Compound & Space group & Functional & Result \\
\hline
AgBr₃Li₂ & #44 & r2SCAN+rVV10 shifted to the HSE06 gap & static index of refraction (electronic only) 1.77; optical permittivity ε_opt 3.13; real refractive index (589 nm) 1.80; long-wavelength Δn 0.011; birefringence at 589 nm 0.012; V_d 32 \\
Fe₃H₆O₁₄RbSe₂ & #166 & HSE06 & calculated min. direct gap 3.46 eV \\
Sr3O2F & Cmcm & r²SCAN & spectral reflectance R(λ) at 450 nm 8 %; spectral reflectance R(λ) at 550 nm 12 %; spectral reflectance R(λ) at 633 nm 13 %; spectral reflectance R(λ) at 650 nm 16 % \\
AsGaNa & #12 & r²SCAN & E above hull 0.0 meV atom⁻¹; cohesive energy (E_coh) 2.77 eV/atom; mass density 4.01 g/cm³ \\
GeRhY & #63 & r²SCAN & L* value 80; CIELAB a* -3; CIELAB b* 5; C*_ab 6 \\
BaFMgP & #129 & r²SCAN & electron effective mass 0.55 mₑ \\
Cu₂FO₂ & #139 & r²SCAN & real part of the dielectric function at 633 nm -3.4; optical dielectric constant (imaginary part, 633 nm) 6.3 \\
Cr₂DySi₂ & #139 & r²SCAN & shear modulus G 70.9 GPa; elastic modulus (E) 173 GPa; Poisson's ratio 0.22; mass density 6.36 g/cm³; B 102 GPa; universal anisotropic index 0.49 \\